Simulation summary

| compound | space group | system | method | work function Φ [eV] |
|---|---|---|---|---|
| Cu3Al | I4/mmm, No. 139 | (100) surface plane | DFT-r2SCAN | 4.53 |